Calculated properties

## Sc3Ni2Si3 (Cmcm), r2SCAN structure, axes a < b < c
PBEsol results
mean Fermi velocity: 3.50 ×10⁵ m/s

## RuSi (ruthenium monosilicide) (Pm-3m, no. 221), V_Si–B complex, B coordinated by 4 Ru and 1 Si
r2SCAN results
shortest B-Ru distance: 2.13 Å
shortest B-Si distance: 2.16 Å
distance of B from the nearest ideal Si site (a vacated one): 0.87 Å

## C2H2/Mo(321)
detailed balance with unit sticking on rev-vdW-DF2 results
remark: this method missed its lab check on binding energies
log10 of the desorption rate constant in s⁻¹ (200 °C): -23.5
log10 of the desorption rate constant in s⁻¹ (300 °C): -16.4
log10 of the desorption rate constant in s⁻¹ (400 °C): -11.5

## WI4(ads) on Si-terminated WSi2(112), tetragonal phase
r2SCAN+rVV10//rev-vdW-DF2 results
remark: the same calculation in rev-vdW-DF2 missed its lab check on binding energies; the surface itself rearranges; some starts fell apart, so it may be short-lived
harmonic free energy of adsorption at 10 Pa (200 °C): -2.31 eV
harmonic free energy of adsorption at 10 Pa (300 °C): -2.02 eV
harmonic free energy of adsorption at 10 Pa (400 °C): -1.73 eV

## a-In–Ga–Zn–O with cation ratio In:Ga:Zn = 1:1:2, O atom (bonded to 2 In, 1 Ga and 1 Zn at 1.88 to 2.44 Å), sample 5, generated by quenching, no defect introduced
r2SCAN results
remark: such values missed their lab check; a learned potential made the glass
quadrupole coupling C_Q of ¹⁷O: -3.19 MHz
field-gradient asymmetry η: 0.85

## a-In–Ga–Zn–O with cation ratio In:Ga:Zn = 5:1:6, O atom (bonded to 2 In and 1 Ga; 3.66 Å from the defect) at an O vacancy (charge +2; the missing O was bonded to 2 In and 1 Zn; nearest metals Zn at 2.1 Å, In at 2.4 Å, In at 2.4 Å, Zn at 3.0 Å and In at 3.3 Å)
r2SCAN results
remark: not checked against measurements; a learned potential made the glass; includes a lasting rearrangement of the glass; without the cell's charged background, about 0.2 eV higher per unit of positive charge; with the core hole its sign may differ
initial-state O 1s binding-energy shift (relative to its element's mean in the defect-free film): 0.36 eV
initial-state O 1s binding-energy shift (relative to the same atom without the defect): 0.11 eV

## a-InGaZnO4, 96 O atoms, sample 8, generated by quenching, no defect introduced
r2SCAN results
remark: not checked against measurements; a learned potential made the glass
standard deviation over atoms of the initial-state O 1s shift: 0.37 eV
lowest initial-state O 1s binding-energy shift (relative to their mean): -1.04 eV
highest initial-state O 1s binding-energy shift (relative to their mean): 0.99 eV

## indium gallium oxide (amorphous, 1 In per 2 Ga), O atom (neighbours Ga at 1.94 Å (which has 6 O), Ga at 1.98 Å (5 O), Ga at 2.12 Å (4 O), In at 2.20 Å (6 O); 3.1 Å from the defect) at an O vacancy (charge +1; the missing O was bonded to 2 In and 1 Ga; nearest metals Ga at 1.9 Å, In at 2.7 Å, Ga at 3.0 Å, Ga at 3.2 Å and In at 3.2 Å)
r2SCAN results
remark: a learned potential made the glass; it may ionize in a larger cell; this form is never the stable one in HSE06
net s spin on the atom (in its PAW sphere): 0.007 electrons
net p spin on the atom (in its PAW sphere): 0.050 electrons

## cubic diamond (carbon), hafnium at a substitutional site, electrically neutral
PBEsol (partly with r2SCAN force constants) + T-matrix results
remark: not checked against measurements; from a small supercell, whose images affect the defect strongly
resonant phonon-scattering frequency: 3.8 THz

## the gas-phase reaction Sc(nPr)3 → ScH(nPr)2 + propene
ωB97M-V//PBE0-D3(BJ) results
remark: not checked against measurements; the saddle lies below the separated products
activation enthalpy at 298 K (one step): 72.7 kJ/mol
Gibbs energy of activation at 298 K and 1 bar (one step): 71 kJ/mol
Gibbs energy of activation at 500 K and 1 bar (one step): 71 kJ/mol
Gibbs energy of activation at 700 K and 1 bar (one step): 72 kJ/mol

## m-hafnium dioxide, fluorine atom occupying an oxygen lattice site, charge -1, on the O site with 3 Hf at 2.04 to 2.14 Å, atom: F with 3 Hf at 2.16 to 2.26 Å and 6 O at 2.48 to 2.78 Å, part of the defect
r2SCAN results
Bader charge of F (ground state): -0.80 e

## phosphosilicate glass (PSG) with P:Si = 1:8 (Si32P4O74 model), one H2O molecule, at one supercell's bottleneck, ringed by 7 Si, 2 P and 9 O atoms and centred 2.13 Å from the nearest atom of the empty host, with a closest H–O contact of 1.72 Å
transition-state theory on r2SCAN+rVV10 results
remark: not checked against measurements; the glass is a bond-switching model; may hold only below about 10^4 Pa; uncertain by an order of magnitude or more; a real film may be far more permeable
log10 of the permeability in mol/(m s Pa) (that cell's, dilute gas, 25 °C): -16.3